Rb2YUTe4 in P2/m by r²SCAN+rVV10 -> m*_DOS (electrons) 0.91 m0, electron effective density of states (Nc) at 300 K 2.2e+19 cm⁻³, separation between the lowest conduction band and the next one of the same spin 0.01 eV, m_h 3.3 m0, density of states effective mass of holes 5.3 m0, effective density of states at the valence band edge at 300 K 3.1e+20 cm⁻³
Eu(OH)F in #12 by r2SCAN -> m*_DOS (electrons) 0.85 m0, electron effective density of states (Nc) at 300 K 2e+19 cm⁻³, separation between the lowest conduction band and the next one of the same spin 1.74 eV, spin splitting between the conduction band edges 0.02 eV, density of states effective mass of holes 38 m0, effective density of states at the valence band edge at 300 K 6e+21 cm⁻³
C18H48GeSi4 in R3 by r²SCAN+rVV10 -> m*_DOS (electrons) 0.94 m0, electron effective density of states (Nc) at 300 K 2.3e+19 cm⁻³, energy separation to the next conduction band 0.68 eV, m_h 15 m0, density of states effective mass of holes 9.6 m0, effective density of states at the valence band edge at 300 K 7.5e+20 cm⁻³
C10H12Br4O in #4 by r²SCAN+rVV10 -> m*_DOS (electrons) 9.0 m0, electron effective density of states (Nc) at 300 K 6.8e+20 cm⁻³, energy separation to the next conduction band 0.00 eV, m_h 6.8 m0, density of states effective mass of holes 4.7 m0, effective density of states at the valence band edge at 300 K 2.5e+20 cm⁻³
RbNaSr2Br6 in #146 by r²SCAN+rVV10 -> m*_DOS (electrons) 0.37 m0, electron effective density of states (Nc) at 300 K 5.7e+18 cm⁻³, energy separation to the next conduction band 1.25 eV, m_h 7.4 m0, density of states effective mass of holes 14 m0, effective density of states at the valence band edge at 300 K 1.3e+21 cm⁻³
C22H32N2O11 in P1 by r²SCAN+rVV10 -> m*_DOS (electrons) 4.7 m0, electron effective density of states (Nc) at 300 K 2.6e+20 cm⁻³, energy separation to the next conduction band 0.08 eV, m_h 20 m0, density of states effective mass of holes 12 m0, effective density of states at the valence band edge at 300 K 1e+21 cm⁻³
PdIrSe6 in #2 by r²SCAN+rVV10 -> m*_DOS (electrons) 3.6 m0, electron effective density of states (Nc) at 300 K 1.7e+20 cm⁻³, separation between the lowest conduction band and the next one of the same spin 0.82 eV, m_h 1.8 m0, density of states effective mass of holes 2.8 m0, effective density of states at the valence band edge at 300 K 1.2e+20 cm⁻³
Li2PbGeSe2S2 in #5 by r2SCAN -> m*_DOS (electrons) 1.5 m0, electron effective density of states (Nc) at 300 K 4.5e+19 cm⁻³, energy separation to the next conduction band 0.41 eV, m_h 0.68 m0, density of states effective mass of holes 1.4 m0, effective density of states at the valence band edge at 300 K 4.2e+19 cm⁻³
SrCu(CO3)2 in #2 by r2SCAN -> m*_DOS (electrons) 17 m0, electron effective density of states (Nc) at 300 K 1.7e+21 cm⁻³, separation between the lowest conduction band and the next one of the same spin 3.52 eV, spin splitting between the conduction band edges 3.36 eV, m_h 3.5 m0, density of states effective mass of holes 3.9 m0
KHf2(AsO4)3 in #167 by r2SCAN -> m*_DOS (electrons) 0.54 m0, electron effective density of states (Nc) at 300 K 1e+19 cm⁻³, energy separation to the next conduction band 0.38 eV, m_h 2.5 m0, density of states effective mass of holes 2.7 m0, effective density of states at the valence band edge at 300 K 1.1e+20 cm⁻³
Na3BN2 in #14 by r2SCAN -> m*_DOS (electrons) 0.46 m0, electron effective density of states (Nc) at 300 K 7.8e+18 cm⁻³, energy separation to the next conduction band 2.24 eV, m_h 4.0 m0, density of states effective mass of holes 3.8 m0, effective density of states at the valence band edge at 300 K 1.9e+20 cm⁻³
Ba3Fe2ZrO8 in #164 by r²SCAN+U -> m*_DOS (electrons) 8.1 m0, electron effective density of states (Nc) at 300 K 5.8e+20 cm⁻³, separation between the lowest conduction band and the next one of the same spin 0.00 eV, m_h 6.4 m0, density of states effective mass of holes 12 m0, effective density of states at the valence band edge at 300 K 1.1e+21 cm⁻³